First-principles data

crystal  theory  remark  BDE at 298 K [kJ/mol]
gas-phase reaction TeMe(NHtBu) → TeMe + NHtBu  r2SCAN-D4//PBE0-D3(BJ)  not checked against measurements; spin-orbit coupling is treated only roughly  181.9